{"compound": "pristine tungsten (110) substrate", "system": "surface W atom (bonded to H and 10 W, and to C of the adsorbate; level with the adsorbate-free surface's top heavy atom; one of 2 alike) beside the adsorbed product of the step GaMe3 → GaMe2* + Me*, surface concentration Γ = 0.88 nm⁻²", "method": "r²SCAN on r²SCAN+rVV10 geometries", "remark": "the product may have lower forms", "Bader charge of W (ground state) [e]": 0.12, "Bader charge of W (with the core hole, counting its charge) [e]": -0.46}
{"compound": "Ni2Si", "space_group": "Pnma", "system": "added W atom, in a Ni site, the original Ni pushed off it", "method": "DFT (r2SCAN)", "Bader charge of W [e]": 0.58, "magnetic moment of W [μB]": 0, "relaxation volume [Å³]": 25.1, "shortest W-Si distance [Å]": 2.44, "shortest W-Ni distance [Å]": 2.62}
{"compound": "α-quartz SiO2(10-10) with 7.6 vicinal silanols per nm²", "system": "W atom (in F5W; bonded to 5 F, and to O of the surface) of the adsorbed product of the step O-H* + WF6 → O-WF5* + HF, coverage 0.76 per nm²", "method": "r²SCAN on r²SCAN+rVV10 geometries", "remark": "the product may have lower forms; less sure, as electrons probably drifted into a level that the hole pulls down", "Bader charge of W (with the core hole, counting its charge) [e]": 3.22, "adsorbate's gain of Bader electrons with the core hole (which overstates the charge transfer)": 0.47}